First-principles data

When a neutral Se vacancy in Zr3Ti3CoSe2 in P31m (27-atom cell, from the pure elements) is calculated with HSE06 hybrid DFT (remark: doubtful: it includes the strain energy of another functional's geometry), the defect formation energy is 5.0 eV.

When neutral F at an interstitial site in rhombohedral CaCoLa2O6 in R-3, No. 148 (30-atom supercell, referenced to the pure elements) is calculated with r²SCAN+rVV10 (remark: doubtful: it includes the strain energy of another functional's geometry), the defect formation energy is -1.0 eV.

When a neutral Y-site vacancy (next to 12 Ni, 1 Pt and 3 Y) in monoclinic Ni8PtY3 in Cm, No. 8 (36-atom supercell, referenced to the pure elements) is calculated with PET-OMat-S (machine-learned potential), the defect formation energy is 2.6 eV.

We ran HSE06 hybrid DFT on neutral H at an interstitial site in triclinic BBiS4Sr in P-1, No. 2 (28-atom supercell, referenced to the pure elements) (remark: doubtful: it includes the strain energy of another functional's geometry) and found that its defect formation energy is 1.8 eV.

When a neutral W vacancy in NbWSi2C4 in P3m1 (32-atom cell, from the pure elements) is calculated with r2SCAN meta-GGA, the defect formation energy is 2.0 eV.

We ran DFT (PBEsol) on neutral B at an interstitial site in hexagonal ScSe in P6_3/mmc, No. 194 (36-atom supercell, Sc-rich conditions) and found that its defect formation energy is 2.7 eV.

When a neutral B-site vacancy in monoclinic BC4CsN4 in C2/c, No. 15 (40-atom supercell, referenced to the pure elements) is calculated with DFT (PBEsol), the defect formation energy is 3.7 eV.

When neutral Pd on the Ti site (6-fold site) in monoclinic PdSb5Ti10 in C2, No. 5 (32-atom supercell, referenced to the pure elements) is calculated with DFT-LDA (remark: doubtful: it includes the strain energy of another functional's geometry), the defect formation energy is 0.6 eV.

When neutral Zn on the Al site in tetragonal AlZn3 in P4/mmm, No. 123 (32-atom supercell, Al-rich conditions) is calculated with r2SCAN meta-GGA (remark: doubtful), the defect formation energy is -0.1 eV.

When a neutral Ni-on-Hf antisite in HfRuNiSi2 in I-4m2 (25-atom cell, from the pure elements) is calculated with HSE06 hybrid DFT (remark: doubtful: it includes the strain energy of another functional's geometry), the defect formation energy is 3.0 eV.

We ran r²SCAN+SOC on a neutral Hf-site vacancy (next to 4 Hf and 12 Zn) in trigonal Hf3ScZn8 in P3m1, No. 156 (36-atom supercell, referenced to the pure elements) (remark: doubtful: it includes the strain energy of another functional's geometry) and found that its defect formation energy is 1.8 eV.

We ran HSE06 hybrid DFT on a neutral Ge-site vacancy (next to 8 Ti and 2 W) in monoclinic Ge3Ti4W in C2/c, No. 15 (32-atom supercell, referenced to the pure elements) (remark: doubtful: it includes the strain energy of another functional's geometry) and found that its defect formation energy is 4.2 eV.

When a neutral native O interstitial in trigonal BaIr2O6 in P-31m, No. 162 (27-atom supercell, referenced to the pure elements) is calculated with BLYP (remark: doubtful: it includes the strain energy of another functional's geometry), the defect formation energy is 1.2 eV.

We ran r2SCAN meta-GGA on a neutral B-on-Ga antisite in GaB2NAs2 in P3m1 (54-atom cell, from the pure elements) and found that its defect formation energy is 2.0 eV.

When a neutral Sn-site vacancy in monoclinic GaMgN3Sn in Cc, No. 9 (36-atom supercell, referenced to the pure elements) is calculated with PET-OMat-S (machine-learned potential), the defect formation energy is 7.2 eV.

We ran OFR2 on neutral Sb on the In site (next to 3 P and 1 Sb) in monoclinic As2In5P2Sb in Cm, No. 8 (30-atom supercell, referenced to the pure elements) (remark: doubtful: it includes the strain energy of another functional's geometry) and found that its defect formation energy is 1.8 eV.

When a neutral H interstitial in HfIrCu4 in F-43m (24-atom cell, from the pure elements) is calculated with DFT-LDA (remark: doubtful: it includes the strain energy of another functional's geometry), the defect formation energy is -0.5 eV.

When a neutral N-site vacancy (site 3 of 5) in rhombohedral AlGa3InN5 in R3m, No. 160 (40-atom supercell, referenced to the pure elements) is calculated with DFT (PBEsol), the defect formation energy is 3.3 eV.

When a neutral Cr-site vacancy in rhombohedral Cr2O8PbTl2 in R-3m, No. 166 (26-atom supercell, referenced to the pure elements) is calculated with DFT-LDA (remark: doubtful: it includes the strain energy of another functional's geometry), the defect formation energy is 10.6 eV.

We ran TM on neutral B at an interstitial site in tetragonal HfIr9Sc2 in P4/mmm, No. 123 (24-atom supercell, referenced to the pure elements) (remark: doubtful: it includes the strain energy of another functional's geometry) and found that its defect formation energy is -1.7 eV.

We ran HSE06 hybrid DFT on a neutral native Zr interstitial in tetragonal Hf2RhZr in P4/mmm, No. 123 (32-atom supercell, referenced to the pure elements) (remark: doubtful: it includes the strain energy of another functional's geometry) and found that its defect formation energy is 3.8 eV.

We ran HSE06 hybrid DFT on a neutral Zn-on-Ru antisite (next to 6 Ru, 6 Ti and 2 Zn) in Ti5Ru6Zn in Immm (24-atom cell, from the pure elements) (remark: doubtful: it includes the strain energy of another functional's geometry) and found that its defect formation energy is 1.1 eV.

When a neutral Nb-site vacancy (site 6 of 6) in orthorhombic Nb14PtRu in Cmmm, No. 65 (32-atom supercell, referenced to the pure elements) is calculated with r2SCAN meta-GGA, the defect formation energy is 3.2 eV.

We ran DFT (PBEsol) on neutral Ti on the Ru site (next to 2 Al and 6 Ti) in orthorhombic AlRu6Ti5 in Immm, No. 71 (24-atom supercell, referenced to the pure elements) and found that its defect formation energy is 1.9 eV.